DFT results

Calculations on TiNbSn2As2 in P4mm (+4.5% biaxial strain in the (001) plane) with DFT-r2SCAN yield a strain perpendicular to the (001) plane of -2.240 %.